Calculated properties

Calculations on Cu$_3$ZnF$_7$ (space group R3m) with DFT-r2SCAN yield a magnetization of 0.15 T and a spin polarisation P(E$_F$) of -100 %.
Calculations on Ce2UO6 (space group P-3m1) with r²SCAN+U yield a magnetization of 0.19 T and a spin polarisation P(E$_F$) of 100 %.